First-principles data

a free-standing (111) film of 6 cation layers cut from polar orthorhombic (Pca21) ZrO2, polar axis c, with 1 × (OH⁻ added on the positive face and H⁺ added on the negative face) per 46 Å² cell | r2SCAN+rVV10 (remark: not checked against measurements; sensitive to the arrangement of H; the k-mesh can miss a band edge) | IP of the P+ surface 6.54 eV | ionisation potential at the negatively polarised face 6.09 eV | electron affinity of the positive polar surface 2.46 eV | EA of the negatively polarized surface 2.02 eV | calculated band gap (counting any surface states) 4.1 eV